Relaxed structures from a DFT study of Te on Ge's site at the 30° Shockley partial in Ge (Fd-3m)

They can include metastable forms and reference structures, such as a clean host or a free molecule. Learned potentials proposed many of the starting structures, and made any amorphous part.

The defect in the perfect supercell (Ge575Te), relaxed in r2SCAN:
576
Lattice="20.8635 -19.6703 0 20.8635 19.6703 0 0 0 16.0607" pbc="T T T"
Ge 20.866 -17.209 0
Ge 23.183 -16.393 0.001
Ge 16.229 -13.928 -0.001
Ge 23.179 -13.935 0
Ge 18.547 -13.11 -0.001
Ge 25.497 -13.119 0
Ge 11.592 -10.652 -0.001
Ge 18.545 -10.653 -0.001
Ge 25.491 -10.66 -0.001
Ge 13.91 -9.833 0
Ge 20.862 -9.834 -0.001
Ge 27.809 -9.844 0.003
Ge 13.91 -7.375 -0.001
Ge 27.785 -7.386 0.002
Ge 9.275 -6.556 0.001
Ge 16.227 -6.556 -0.001
Ge 23.174 -6.555 -0.001
Ge 30.091 -6.545 0.042
Ge 9.275 -4.098 0
Ge 16.227 -4.099 -0.001
Ge 23.177 -4.098 -0.001
Ge 37.101 -4.082 0.02
Ge 4.641 -3.277 0.001
Ge 11.592 -3.28 0.001
Ge 18.545 -3.279 0.001
Ge 25.492 -3.274 0
Ge 32.429 -3.24 0.042
Ge 4.639 -0.82 0.001
Ge 11.592 -0.823 0.001
Ge 18.547 -0.822 0.001
Ge 32.453 -0.786 0.001
Ge 39.417 -0.812 0.002
Ge 0.008 0.004 0.002
Ge 6.957 -0.002 0.001
Ge 13.909 -0.004 0.001
Ge 20.863 0 0
Ge 27.813 0.007 0.001
Ge 34.778 0.012 0.002
Ge 6.954 2.455 0.001
Ge 13.911 2.454 0.002
Ge 20.866 2.458 0.001
Ge 27.817 2.465 0
Ge 34.776 2.47 -0.001
Ge 9.273 3.27 0.003
Ge 16.229 3.27 0.003
Ge 23.182 3.279 0
Ge 30.134 3.287 -0.001
Ge 37.095 3.286 -0.001
Ge 9.269 5.727 0.002
Ge 16.235 5.726 0.004
Ge 23.186 5.737 0.001
Ge 11.59 6.54 0.003
Ge 18.55 6.549 0.004
Ge 25.502 6.559 0.001
Ge 32.455 6.561 -0.001
Ge 11.58 9.001 0.019
Ge 18.559 9.007 0.008
Ge 25.504 9.016 0.001
Ge 13.919 9.764 0.02
Ge 20.874 9.835 0.003
Ge 27.821 9.838 0
Ge 20.878 12.292 0.005
Ge 27.822 12.295 0.001
Ge 16.299 13.129 0.021
Ge 23.192 13.116 0.004
Ge 23.188 15.573 0.002
Ge 18.561 16.399 0.002
Ge 14.05 12.196 0.214
Ge 19.707 -16.389 2.008
Ge 19.704 -13.931 2.007
Ge 26.656 -13.937 2.007
Ge 15.069 -13.109 2.007
Ge 22.021 -13.114 2.008
Ge 15.069 -10.652 2.006
Ge 22.018 -10.656 2.006
Ge 28.967 -10.664 2.01
Ge 10.433 -9.832 2.007
Ge 17.386 -9.833 2.006
Ge 24.335 -9.837 2.008
Ge 10.435 -7.375 2.007
Ge 17.385 -7.376 2.006
Ge 24.325 -7.379 2.008
Ge 31.287 -7.391 2.018
Ge 12.751 -6.556 2.007
Ge 19.701 -6.557 2.007
Ge 26.639 -6.555 2.013
Ge 5.799 -4.098 2.008
Ge 12.751 -4.099 2.008
Ge 19.703 -4.1 2.007
Ge 26.652 -4.097 2.005
Ge 33.626 -4.084 2.018
Ge 8.116 -3.28 2.009
Ge 15.068 -3.279 2.007
Ge 22.019 -3.277 2.007
Ge 28.968 -3.271 2.013
Ge 35.94 -3.263 2.023
Ge 1.166 -0.817 2.009
Ge 8.115 -0.823 2.008
Ge 15.069 -0.822 2.007
Ge 22.022 -0.819 2.007
Ge 28.974 -0.812 2.006
Ge 35.937 -0.806 2.01
Ge 3.483 0.001 2.01
Ge 10.432 -0.005 2.01
Ge 17.387 -0.003 2.009
Ge 24.338 0.003 2.007
Ge 31.289 0.019 2.012
Ge 38.257 0.007 2.01
Ge 3.479 2.458 2.008
Ge 10.432 2.451 2.01
Ge 17.39 2.453 2.01
Ge 24.341 2.461 2.007
Ge 31.294 2.476 2.008
Ge 38.253 2.465 2.007
Ge 5.796 3.276 2.009
Ge 12.749 3.269 2.01
Ge 19.706 3.275 2.009
Ge 26.658 3.283 2.008
Ge 33.614 3.286 2.008
Ge 12.752 5.726 2.012
Ge 19.711 5.733 2.01
Ge 26.661 5.74 2.008
Ge 33.615 5.744 2.006
Ge 8.111 6.549 2.01
Ge 15.075 6.528 2.02
Ge 22.026 6.556 2.009
Ge 28.978 6.561 2.007
Ge 15.089 8.983 2.033
Ge 22.03 9.013 2.01
Ge 28.979 9.019 2.007
Ge 10.421 9.824 2.023
Ge 17.398 9.828 2.014
Ge 24.346 9.836 2.01
Ge 17.425 12.286 2.034
Ge 24.348 12.294 2.011
Ge 19.735 13.118 2.02
Ge 26.664 13.115 2.009
Ge 19.716 15.575 2.012
Ge 22.032 16.396 2.011
Ge 33.597 -6.544 2.059
Ge 20.866 -17.209 4.015
Ge 23.183 -16.391 4.016
Ge 16.227 -13.929 4.014
Ge 23.18 -13.934 4.015
Ge 18.545 -13.111 4.015
Ge 25.498 -13.115 4.015
Ge 11.592 -10.651 4.014
Ge 18.543 -10.654 4.014
Ge 25.494 -10.658 4.015
Ge 13.909 -9.832 4.015
Ge 20.86 -9.835 4.015
Ge 27.811 -9.837 4.018
Ge 13.909 -7.376 4.014
Ge 20.856 -7.377 4.015
Ge 27.809 -7.379 4.013
Ge 9.277 -6.556 4.016
Ge 16.224 -6.556 4.013
Ge 23.171 -6.556 4.016
Ge 30.125 -6.553 4.02
Ge 9.276 -4.099 4.015
Ge 16.227 -4.099 4.015
Ge 23.178 -4.098 4.013
Ge 30.133 -4.095 4.015
Ge 37.102 -4.096 4.023
Ge 4.642 -3.277 4.017
Ge 11.592 -3.28 4.016
Ge 18.544 -3.279 4.015
Ge 25.494 -3.274 4.014
Ge 32.447 -3.267 4.02
Ge 4.641 -0.82 4.016
Ge 11.593 -0.823 4.016
Ge 18.546 -0.823 4.014
Ge 25.497 -0.817 4.013
Ge 32.455 -0.809 4.013
Ge 39.416 -0.815 4.016
Ge 0.006 0.004 4.017
Ge 6.958 -0.002 4.017
Ge 13.91 -0.004 4.016
Ge 20.862 0 4.015
Ge 27.814 0.005 4.014
Ge 34.773 0.009 4.018
Ge 6.955 2.456 4.016
Ge 13.912 2.453 4.017
Ge 20.866 2.457 4.016
Ge 27.818 2.463 4.014
Ge 34.773 2.466 4.015
Ge 9.273 3.273 4.017
Ge 16.231 3.265 4.022
Ge 23.182 3.28 4.015
Ge 30.133 3.289 4.016
Ge 37.092 3.283 4.015
Ge 9.272 5.73 4.016
Ge 16.238 5.72 4.024
Ge 23.186 5.737 4.015
Ge 30.136 5.745 4.015
Ge 11.59 6.547 4.018
Ge 18.551 6.551 4.019
Ge 25.502 6.559 4.016
Ge 32.454 6.562 4.015
Ge 11.593 9.005 4.022
Ge 18.556 9.009 4.022
Ge 25.505 9.016 4.017
Ge 13.91 9.826 4.021
Ge 20.872 9.834 4.019
Ge 27.82 9.84 4.015
Ge 13.925 12.284 4.03
Ge 20.885 12.291 4.025
Ge 27.824 12.296 4.015
Ge 16.237 13.117 4.021
Ge 23.197 13.116 4.023
Ge 23.189 15.573 4.018
Ge 18.555 16.398 4.018
Ge 19.706 -16.389 6.022
Ge 19.704 -13.932 6.021
Ge 26.657 -13.937 6.021
Ge 15.068 -13.11 6.022
Ge 22.021 -13.114 6.022
Ge 15.068 -10.652 6.021
Ge 22.018 -10.656 6.021
Ge 28.973 -10.66 6.021
Ge 10.433 -9.832 6.023
Ge 17.384 -9.833 6.021
Ge 24.335 -9.835 6.021
Ge 10.435 -7.375 6.023
Ge 17.381 -7.376 6.02
Ge 24.334 -7.378 6.019
Ge 31.293 -7.381 6.018
Ge 12.751 -6.556 6.023
Ge 19.696 -6.556 6.021
Ge 26.65 -6.555 6.019
Ge 33.608 -6.552 6.019
Ge 5.801 -4.098 6.024
Ge 12.751 -4.099 6.023
Ge 19.702 -4.099 6.022
Ge 26.654 -4.097 6.02
Ge 33.617 -4.093 6.018
Ge 8.118 -3.278 6.024
Ge 15.068 -3.28 6.023
Ge 22.019 -3.277 6.021
Ge 28.97 -3.272 6.021
Ge 35.934 -3.271 6.024
Ge 1.164 -0.818 6.023
Ge 8.117 -0.821 6.023
Ge 15.07 -0.823 6.022
Ge 22.021 -0.819 6.021
Ge 28.975 -0.814 6.02
Ge 35.936 -0.813 6.021
Ge 3.481 0.001 6.024
Ge 10.434 -0.003 6.024
Ge 17.388 -0.008 6.025
Ge 24.336 0.004 6.021
Ge 31.291 0.009 6.019
Ge 38.254 0.005 6.022
Ge 17.392 2.447 6.026
Ge 3.478 2.458 6.022
Ge 10.433 2.454 6.024
Ge 24.341 2.461 6.021
Ge 31.295 2.467 6.02
Ge 38.252 2.463 6.021
Ge 5.796 3.276 6.023
Ge 12.751 3.272 6.025
Ge 19.706 3.275 6.025
Ge 26.657 3.282 6.022
Ge 33.612 3.286 6.022
Ge 12.754 5.729 6.023
Ge 19.712 5.733 6.025
Ge 26.661 5.74 6.022
Ge 33.614 5.743 6.021
Ge 15.071 6.548 6.025
Ge 8.111 6.552 6.023
Ge 22.028 6.556 6.025
Ge 28.976 6.566 6.021
Ge 15.075 9.007 6.026
Ge 22.031 9.013 6.025
Ge 28.979 9.022 6.021
Ge 10.426 9.832 6.023
Ge 17.391 9.833 6.027
Ge 24.347 9.836 6.025
Ge 17.398 12.291 6.026
Ge 24.356 12.293 6.026
Ge 19.715 13.115 6.025
Ge 26.67 13.115 6.026
Ge 19.714 15.573 6.024
Ge 22.03 16.395 6.025
Ge 20.864 -17.21 8.029
Ge 23.182 -16.392 8.03
Ge 16.227 -13.929 8.028
Ge 23.18 -13.935 8.029
Ge 18.544 -13.111 8.029
Ge 25.497 -13.116 8.029
Ge 11.593 -10.651 8.029
Ge 18.543 -10.654 8.028
Ge 25.493 -10.658 8.027
Ge 13.91 -9.832 8.03
Ge 20.86 -9.835 8.028
Ge 27.81 -9.837 8.026
Ge 13.91 -7.375 8.03
Ge 20.854 -7.378 8.025
Ge 27.807 -7.379 8.023
Ge 9.278 -6.556 8.032
Ge 16.226 -6.556 8.03
Ge 23.168 -6.555 8.023
Ge 30.123 -6.553 8.019
Ge 9.276 -4.099 8.031
Ge 16.227 -4.099 8.03
Ge 23.177 -4.098 8.027
Ge 30.133 -4.095 8.025
Ge 37.099 -4.095 8.026
Ge 4.642 -3.277 8.031
Ge 11.593 -3.28 8.031
Ge 18.545 -3.28 8.031
Ge 25.493 -3.273 8.026
Ge 32.447 -3.266 8.019
Ge 4.64 -0.819 8.031
Ge 11.593 -0.823 8.031
Ge 18.548 -0.824 8.031
Ge 25.496 -0.816 8.026
Ge 32.454 -0.808 8.023
Ge 39.414 -0.816 8.029
Ge 0.004 0.003 8.031
Ge 6.958 -0.001 8.031
Ge 13.911 -0.004 8.031
Ge 20.863 0 8.03
Ge 27.812 0.006 8.026
Ge 34.772 0.009 8.026
Ge 6.955 2.456 8.03
Ge 13.912 2.453 8.031
Ge 20.866 2.457 8.031
Ge 27.817 2.464 8.028
Ge 34.774 2.467 8.027
Ge 9.273 3.274 8.031
Ge 16.231 3.268 8.03
Ge 23.183 3.279 8.03
Ge 30.131 3.292 8.024
Ge 37.092 3.284 8.029
Ge 9.272 5.731 8.029
Ge 16.236 5.724 8.026
Ge 23.187 5.736 8.031
Ge 30.136 5.747 8.026
Ge 11.59 6.548 8.029
Ge 18.55 6.552 8.032
Ge 25.503 6.559 8.031
Ge 32.455 6.562 8.029
Ge 11.592 9.007 8.025
Ge 18.554 9.011 8.031
Ge 25.505 9.016 8.031
Ge 13.908 9.829 8.031
Ge 20.871 9.835 8.032
Ge 27.822 9.838 8.031
Ge 13.919 12.287 8.013
Ge 20.88 12.292 8.027
Ge 27.825 12.295 8.033
Ge 16.233 13.117 8.032
Ge 23.195 13.115 8.031
Ge 23.189 15.573 8.031
Ge 18.553 16.397 8.03
Ge 19.706 -16.389 10.037
Ge 19.703 -13.931 10.036
Ge 26.655 -13.937 10.036
Ge 15.069 -13.108 10.037
Ge 22.02 -13.114 10.037
Ge 15.069 -10.652 10.036
Ge 22.017 -10.656 10.035
Ge 28.965 -10.664 10.032
Ge 10.434 -9.833 10.038
Ge 17.386 -9.833 10.037
Ge 24.334 -9.837 10.034
Ge 10.436 -7.375 10.039
Ge 17.385 -7.376 10.036
Ge 24.322 -7.379 10.027
Ge 31.28 -7.391 10.023
Ge 12.752 -6.556 10.039
Ge 19.702 -6.557 10.037
Ge 26.632 -6.552 10.02
Ge 33.586 -6.537 9.988
Ge 5.799 -4.098 10.039
Ge 12.752 -4.099 10.039
Ge 19.703 -4.1 10.037
Ge 26.649 -4.095 10.032
Ge 33.623 -4.078 10.023
Ge 8.116 -3.279 10.039
Ge 15.069 -3.279 10.038
Ge 22.019 -3.277 10.036
Ge 28.966 -3.269 10.027
Ge 35.94 -3.262 10.028
Ge 1.165 -0.816 10.038
Ge 8.115 -0.822 10.038
Ge 15.07 -0.822 10.038
Ge 22.022 -0.82 10.036
Ge 28.972 -0.81 10.033
Ge 35.936 -0.805 10.033
Ge 3.482 0.001 10.039
Ge 10.433 -0.005 10.039
Ge 17.388 -0.003 10.039
Ge 24.338 0.003 10.036
Ge 31.284 0.025 10.02
Ge 38.256 0.008 10.036
Ge 3.478 2.458 10.037
Ge 10.431 2.452 10.038
Ge 17.39 2.454 10.039
Ge 24.342 2.46 10.037
Ge 31.293 2.479 10.028
Ge 38.252 2.465 10.035
Ge 5.795 3.276 10.038
Ge 12.749 3.27 10.039
Ge 19.706 3.276 10.039
Ge 26.658 3.283 10.037
Ge 33.614 3.288 10.035
Ge 12.751 5.726 10.034
Ge 19.71 5.733 10.038
Ge 26.662 5.74 10.038
Ge 33.615 5.744 10.036
Ge 8.11 6.548 10.037
Ge 15.073 6.533 10.035
Ge 22.026 6.556 10.039
Ge 28.979 6.561 10.037
Ge 15.082 8.991 10.023
Ge 22.03 9.013 10.038
Ge 28.98 9.018 10.037
Ge 10.42 9.823 10.027
Ge 17.394 9.831 10.041
Ge 24.346 9.836 10.04
Ge 17.416 12.29 10.023
Ge 24.348 12.293 10.04
Ge 19.73 13.118 10.035
Ge 26.664 13.115 10.039
Ge 19.715 15.576 10.034
Ge 22.031 16.397 10.039
Ge 14.047 12.198 11.815
Ge 20.866 -17.207 12.044
Ge 23.183 -16.391 12.045
Ge 16.229 -13.927 12.043
Ge 23.178 -13.934 12.044
Ge 18.547 -13.11 12.044
Ge 25.496 -13.118 12.044
Ge 11.593 -10.652 12.045
Ge 18.545 -10.653 12.043
Ge 25.49 -10.66 12.042
Ge 13.91 -9.833 12.045
Ge 20.862 -9.834 12.045
Ge 27.807 -9.842 12.04
Ge 13.91 -7.376 12.045
Ge 20.859 -7.378 12.043
Ge 27.776 -7.384 12.028
Ge 9.276 -6.556 12.046
Ge 16.227 -6.556 12.045
Ge 23.175 -6.556 12.041
Ge 30.081 -6.541 11.994
Ge 9.275 -4.098 12.046
Ge 16.228 -4.099 12.045
Ge 23.177 -4.098 12.043
Ge 30.114 -4.081 12.047
Ge 37.103 -4.078 12.032
Ge 4.64 -3.278 12.047
Ge 11.593 -3.279 12.046
Ge 18.545 -3.279 12.045
Ge 25.492 -3.273 12.041
Ge 32.423 -3.232 11.995
Ge 4.638 -0.821 12.046
Ge 11.593 -0.822 12.046
Ge 18.546 -0.822 12.045
Ge 25.497 -0.816 12.042
Ge 32.449 -0.777 12.028
Ge 39.418 -0.81 12.043
Ge 0.007 0.005 12.046
Ge 6.956 -0.003 12.046
Ge 13.91 -0.004 12.046
Ge 20.863 0 12.045
Ge 27.812 0.008 12.041
Ge 34.776 0.014 12.04
Ge 6.952 2.454 12.045
Ge 13.911 2.454 12.046
Ge 20.866 2.457 12.046
Ge 27.818 2.465 12.043
Ge 34.775 2.472 12.043
Ge 9.271 3.269 12.047
Ge 16.23 3.27 12.049
Ge 23.183 3.279 12.045
Ge 30.135 3.286 12.042
Ge 37.094 3.286 12.044
Ge 9.267 5.725 12.043
Ge 16.235 5.726 12.046
Ge 23.186 5.737 12.046
Ge 30.138 5.743 12.044
Ge 11.587 6.538 12.045
Ge 18.551 6.55 12.047
Ge 25.502 6.559 12.046
Ge 32.455 6.561 12.045
Ge 11.577 8.998 12.031
Ge 18.557 9.008 12.044
Ge 25.504 9.016 12.046
Ge 13.912 9.768 12.042
Ge 20.873 9.834 12.047
Ge 27.821 9.838 12.045
Ge 20.877 12.291 12.046
Ge 27.823 12.296 12.046
Ge 16.293 13.134 12.043
Ge 23.191 13.115 12.049
Ge 23.186 15.572 12.046
Ge 18.562 16.402 12.045
Ge 28.943 -10.687 14.05
Ge 31.034 -7.475 14.041
Ge 24.331 -7.377 14.05
Ge 26.647 -6.553 14.049
Te 33.615 -6.558 14.049
Ge 26.646 -4.096 14.05
Ge 33.621 -3.821 14.042
Ge 35.951 -0.777 14.05
Ge 31.29 0.013 14.049
Ge 19.713 -16.381 14.054
Ge 19.708 -13.925 14.051
Ge 26.646 -13.949 14.051
Ge 15.07 -13.11 14.053
Ge 22.025 -13.11 14.053
Ge 15.069 -10.652 14.052
Ge 22.021 -10.653 14.051
Ge 10.433 -9.833 14.053
Ge 17.386 -9.833 14.052
Ge 24.337 -9.834 14.052
Ge 10.434 -7.375 14.053
Ge 17.385 -7.376 14.051
Ge 12.751 -6.556 14.053
Ge 19.701 -6.556 14.052
Ge 5.799 -4.098 14.054
Ge 12.751 -4.099 14.054
Ge 19.703 -4.099 14.052
Ge 8.116 -3.279 14.054
Ge 15.069 -3.279 14.053
Ge 22.02 -3.277 14.052
Ge 28.958 -3.263 14.054
Ge 35.992 -3.232 14.056
Ge 1.161 -0.82 14.054
Ge 8.115 -0.821 14.053
Ge 15.07 -0.822 14.053
Ge 22.022 -0.819 14.052
Ge 28.972 -0.806 14.05
Ge 3.478 -0.004 14.055
Ge 10.433 -0.004 14.055
Ge 17.388 -0.004 14.055
Ge 24.338 0.003 14.051
Ge 38.272 0.024 14.054
Ge 3.473 2.452 14.052
Ge 10.431 2.454 14.054
Ge 17.39 2.453 14.056
Ge 24.341 2.461 14.052
Ge 31.295 2.471 14.05
Ge 38.26 2.477 14.051
Ge 5.79 3.266 14.054
Ge 12.75 3.27 14.055
Ge 19.706 3.276 14.054
Ge 26.658 3.282 14.053
Ge 33.614 3.286 14.053
Ge 12.751 5.729 14.053
Ge 19.71 5.733 14.055
Ge 26.661 5.74 14.053
Ge 33.615 5.743 14.052
Ge 8.099 6.528 14.054
Ge 15.072 6.538 14.057
Ge 22.027 6.556 14.055
Ge 28.978 6.562 14.052
Ge 15.091 8.998 14.059
Ge 22.03 9.014 14.055
Ge 28.979 9.019 14.052
Ge 10.408 9.763 14.055
Ge 17.404 9.823 14.058
Ge 24.346 9.837 14.055
Ge 17.411 12.278 14.06
Ge 24.349 12.294 14.056
Ge 19.724 13.116 14.057
Ge 26.665 13.115 14.055
Ge 19.712 15.573 14.053
Ge 22.029 16.393 14.056
Ge 20.858 -7.377 16.059
Ge 30.119 -4.085 16.056
Ge 25.497 -0.816 16.058
Ge 30.137 5.744 16.059
